DFT results

When Y in an interstitial position (Y_i) in c-silicon (q = +3) is calculated with DFT (r2SCAN) (remark: such values missed their lab check; one k-point can split like atoms by about 0.3 eV; the frozen core may make Si's shifts 10 to 20% too large), the initial-state Si 2p binding-energy shift from the perfect crystal (mean over 4 atoms 2.6 Å from the defect's centre) is 1.55 eV, the initial-state Si 2p binding-energy shift from the perfect crystal (mean over 6 atoms 2.9 Å from the defect's centre) is 1.26 eV and the initial-state Si 2p binding-energy shift from the perfect crystal (mean over 5 atoms 4.6 Å from the defect's centre) is 0.76 eV.